Compound  System  Functional  Remark  Initial-state Ga 1s binding energy relative to the average for gallium in the defect-free film [eV]  Initial-state chemical shift of the Ga 1s XPS binding energy from the same atom's defect-free value [eV]
amorphous ternary oxide containing gallium and zinc in a mole ratio of 1 to 2  Ga atom (bonded to 4 O; 2.88 Å from the defect) at interstitial H (charge -1; as a hydroxyl; nearest metals Zn at 2.3 Å, Zn at 2.4 Å, Ga at 2.6 Å, Ga at 2.6 Å and Ga at 2.9 Å)  DFT (r2SCAN)  not checked against measurements; a learned potential made the glass; metals trap two of the electrons, and in HSE06 such forms are almost never as stable as charge +1; without the cell's charged background, about 0.2 eV higher per unit of positive charge; with the core hole its sign may differ  0.41  0.21